Calculated properties

| formula | space group | system | measured | theory | result |
|---|---|---|---|---|---|
| rhombohedral MnGe(BO3)2 | R-3 | - | - | r²SCAN+U | mass density 4.42 g/cc; energy relative to competing phases -13 meV per atom |
| K6FeCrS6 | Cm | - | - | DFT-r2SCAN | mass density 2.24 g/cc; energy relative to competing phases 6 meV per atom; atomization energy per atom 3.44 eV atom⁻¹ |
| tetragonal Cs2NaLaSb2 | P-4m2 | - | - | DFT-r2SCAN | mass density 4.26 g/cc; energy relative to competing phases -12 meV per atom; atomization energy per atom 2.81 eV atom⁻¹ |
| triclinic NiFe4Ti3O12 | P-1 | - | - | r²SCAN+U | mass density 4.92 g/cc; energy relative to competing phases 28 meV per atom |
| orthorhombic LiBeBN2 | Cmme | - | - | r²SCAN+rVV10 | mass density 1.85 g/cc; energy relative to competing phases 93 meV per atom; atomization energy per atom 5.38 eV atom⁻¹ |
| monoclinic Fe3Al2Si3O12 | Cc | - | Fe3Al2Si3O12 (garnet (almandine), Ia-3d): density 4.318 g/cm³ | r²SCAN+U | mass density 4.31 g/cc; energy relative to competing phases -3 meV per atom |
| triclinic Mn3GaV2O8 | P1 | - | - | DFT-r2SCAN | mass density 5.07 g/cc; energy relative to competing phases 30 meV per atom; atomization energy per atom 5.43 eV atom⁻¹ |
| rhombohedral RbTl2WO3F3 | R3 | - | - | r²SCAN+rVV10 | mass density 7.22 g/cc; atomization energy per atom 4.84 eV atom⁻¹ |
| triclinic ReO2Cl3 | P-1 | - | - | r²SCAN+rVV10 | mass density 4.21 g/cc; energy relative to competing phases 10 meV per atom; atomization energy per atom 4.10 eV atom⁻¹ |
| tetragonal GdCr2Ge2 | I4/mmm | - | - | DFT-r2SCAN | mass density 7.37 g/cc; atomization energy per atom 4.25 eV atom⁻¹; density of states at the Fermi energy 0.41 per eV per atom |
| hexagonal Zr9Be8Si4Te3 | P-62m | - | - | DFT-r2SCAN | mass density 5.76 g/cc; energy relative to competing phases -24 meV per atom; atomization energy per atom 5.22 eV atom⁻¹; density of states at the Fermi energy 0.34 per eV per atom |
| monoclinic Fe4CrO8 | C2/m | - | - | r²SCAN+U | mass density 4.73 g/cc; energy relative to competing phases 106 meV per atom |
| orthorhombic Ra2HgBi2 | Ibam | - | - | r²SCAN+rVV10 | mass density 8.44 g/cc; energy relative to competing phases 26 meV per atom; atomization energy per atom 2.66 eV atom⁻¹ |
| NaIrIn4 | Cmme | no spin | - | DFT-r2SCAN | mass density 7.82 g/cc; atomization energy per atom 3.10 eV atom⁻¹; density of states at the Fermi energy 0.395 per eV per atom |
| rhombohedral manganese selenite | R3c | - | - | r²SCAN+U | mass density 4.73 g/cc |
| orthorhombic Cs2AlH2(BH4) | Cmcm | ISPIN = 1 | - | DFT-r2SCAN | mass density 2.60 g/cc; atomization energy per atom 2.88 eV atom⁻¹ |